Calculated properties

HSE06 gives Ag1 Cu1 V3 [I4mm, tetragonal] (remark: doubtful: it includes the strain energy of another functional's geometry) a ΔEf of 0.13 eV per atom.
PBEsol predicts that Rb2PdAsP [P21/m] has a ΔEf of -0.50 eV per atom.
r²SCAN+D3(BJ) predicts that Be2Zn3S3Se2 [R3m] (remark: doubtful: it includes the strain energy of another functional's geometry) has a ΔEf of -0.97 eV per atom.
HSE06 predicts that Hf1 Se10 V4 [P-3m1, trigonal] (remark: doubtful: it includes the strain energy of another functional's geometry) has a ΔEf of -0.96 eV per atom.
HSE06 predicts that Cd2Hg5Te7 [R3m] (remark: doubtful: it includes the strain energy of another functional's geometry) has a ΔEf of -0.37 eV per atom.
PET-MAD-S 1.6 (machine-learned potential) predicts that Al5 N2 P3 [R3m, rhombohedral] has a ΔEf of -0.74 eV per atom.
r²SCAN+SOC gives Ge2 Mg1 Pd1 Sr1 [I-4m2, tetragonal] a ΔEf of -0.64 eV per atom.
PBEsol+D3(BJ) predicts that MgZn3Se2Te2 [C2] (remark: doubtful: it includes the strain energy of another functional's geometry) has a ΔEf of -0.47 eV per atom.
PET-OMat-S (machine-learned potential) gives La4 N2 S2 Se1 [C2/m, monoclinic] a ΔEf of -1.93 eV per atom.
r²SCAN-L predicts that Ca3 O1 Zn1 [Pm-3m, cubic] has a ΔEf of -1.30 eV per atom.
SCAN+rVV10 gives Mo1 Te4 Zr1 [Pmmn, orthorhombic] a ΔEf of -0.48 eV per atom.
PET-OMAD-S (machine-learned potential) predicts that Ru1 Ti2 Zr1 [P4mm, tetragonal] has a ΔEf of -0.29 eV per atom.
SevenNet-0 (machine-learned potential) gives Cd2 Mg2 S1 Te5 Zn2 [C2, monoclinic] a ΔEf of -0.67 eV per atom.
LDA predicts that Ba1 C1 F2 O3 Zn1 [P6_3/m, hexagonal] (remark: doubtful: it includes the strain energy of another functional's geometry) has a ΔEf of -2.65 eV per atom.
PBEsol gives Al1 Cu1 Pt2 [P4/mmm, tetragonal] a ΔEf of -0.71 eV per atom.
PBEsol gives Au1 In3 Sc4 [P4/mmm, tetragonal] a ΔEf of -0.56 eV per atom.
rVV10 predicts that BaAl2SnO6 [P-3m1] has a ΔEf of -2.44 eV per atom.
r2SCAN gives In3GaBi4 [P-4m2] a ΔEf of -0.06 eV per atom.
LAK gives Ga1 In5 N6 [P2/m, monoclinic] (remark: doubtful: it includes the strain energy of another functional's geometry) a ΔEf of 0.06 eV per atom.
PBEsol gives B1 Ca1 Ir1 [P-6m2, hexagonal] a ΔEf of -0.49 eV per atom.
PET-OMat-S (machine-learned potential) gives C1 Sn3 [R-3m, rhombohedral] a ΔEf of 0.52 eV per atom.
PBEsol gives Mg2 Te3 Zn1 [P-3m1, trigonal] a ΔEf of -0.57 eV per atom.
PET-MAD-S 1.6 (machine-learned potential) predicts that Cu2 S2 Se2 Si1 Zn1 [Fmm2, orthorhombic] has a ΔEf of -0.59 eV per atom.
r2SCAN predicts that CrWF6 [R-3] (remark: doubtful: it includes the strain energy of another functional's geometry) has a ΔEf of -2.63 eV per atom.
BEEF-vdW gives InSiS3 [P-31m] a ΔEf of -0.64 eV per atom.
TPSS predicts that BaTeI [Immm] has a ΔEf of -1.64 eV per atom.
r2SCAN gives Ge2 Pb1 [P-3m1, trigonal] a ΔEf of 0.19 eV per atom.
optB88-vdW gives S3 Se1 Te4 W4 [Pm, monoclinic] a ΔEf of -0.37 eV per atom.
PBEsol predicts that Li1 Rh1 S2 [P-3m1, trigonal] has a ΔEf of -0.88 eV per atom.
PBEsol predicts that Hf1 N2 Nb1 Zr1 [R3m, rhombohedral] has a ΔEf of -1.47 eV per atom.
vdW-DF2 predicts that Br3 Cl1 K1 Pd1 Rb1 [Pm, monoclinic] has a ΔEf of -1.50 eV per atom.
BEEF-vdW gives Ag1 Cu1 Sc1 Sn1 [F-43m, cubic] a ΔEf of -0.25 eV per atom.